Computed values

Ge4Mo3Ru (space group R3, No. 146); PET-OMAD-S (machine-learned potential); transverse speed of sound in a polycrystal 3.203 km/s; elastic Debye temperature 432.6 K
Co3Pt (space group I4/mmm, No. 139); HSE06 (remark: doubtful: the cells may be in different spin or electronic states, so their differences needn't come from the stated change); density of states within about 0.4 eV of the Fermi level 0.334 states/eV per atom; spin polarisation near the Fermi level -46.54 %; largest spin moment on one atom 2.226 μB
GdO4Sr2 (100) surface (space group Pbam, No. 55), 15.3 Å film; PBEsol; mean distance to the nearest neighbour 2.282 Å; distance between the film's outermost nuclei 14.43 Å; shortest distance between two atoms 2.105 Å
SSeTe2Zn4 (space group Amm2, No. 38); PBEsol; hole mass (harmonic mean over directions) 0.206 m_e
In3Pd2Sc3 (10-10) surface (space group P-62m, No. 189), 12.8 Å film; HSE06; theoretical band gap 0.0 eV
Mg3Rh4Ti (10-10) surface (space group R-3m, No. 166), 3.8 Å film; LDA; work function 3.8 eV
MoCo2Pt, (100) film, about 7 Å thick, with Rh for the outermost Co; PBEsol; work function 5.1 eV
AlInZr6 (space group Pm-3, No. 200), neutral aluminum antisite on the indium site, 32-atom cell; LDA; density of states within about 0.4 eV of the Fermi level 1.156 states/eV per atom
CoPSe (space group P21/c, No. 14); r2SCAN; hole mass (harmonic mean over directions) 0.354 m_e
Co2Sc (10-10) surface (space group P63/mmc, No. 194), 8.2 Å film; PBEsol; work function 3.4 eV
Ga2O7V2 (010) surface (space group C2/m, No. 12), 12.8 Å film; PBEsol; surface energy 0.9 J/m2
Ca5LaN4 (010) surface (space group C2/m, No. 12), 3.6 Å film; HSE06; work function 2.2 eV
Si2Ta2W (space group P4/mbm, No. 127), neutral tungsten monovacancy, 30-atom cell, from the pure elements; r2SCAN; formation energy 1.7 eV
Al3AsInP3 (space group Pmm2, No. 25); PBEsol; volume 22 Å³/atom
GeNi7PdSi7 (space group Pm, No. 6); r2SCAN; density of states within about 0.4 eV of the Fermi level 0.277 states/eV per atom
LiC2HO2 (010) surface (space group P-1, No. 2), 14.1 Å film; PBEsol; surface energy 0.3 J/m2
RbSc5Se4Te4 (space group Cm, No. 8); SOGGA; hole mass (harmonic mean over directions) 0.258 m_e
AgInSe2 (space group R-3m), Zn substituting for In, 25% Zn; r2SCAN; density of states within about 0.4 eV of the Fermi level 0.310 states/eV per atom
TiNbPdZn (space group P4mm); PBEsol; density of states within about 0.4 eV of the Fermi level 0.797 states/eV per atom
Bi2CaP2Pt7 (space group I4/mmm, No. 139), cobalt replacing platinum (12-fold site), 1 in 14; PET-OMat-S (machine-learned potential); substitution energy 1.8 eV
CoIrLa6 (10-10) surface (space group R-3, No. 148), 7.8 Å film; optPBE-vdW; work function 2.9 eV
AsIn2P (space group R3m, No. 160), silicon replacing phosphorus (site 1 of 4), 1 in 12; HSE06 (remark: doubtful: it includes the strain energy of another functional's geometry); substitution energy 2.0 eV
CoCu2Ni (space group P-6m2, No. 187); SevenNet-l3i5 (machine-learned potential); bulk modulus 188 GPa
ZrPtPd2 (space group Cmcm), (001) surface, 9.2 Å film; r2SCAN; work function 4.9 eV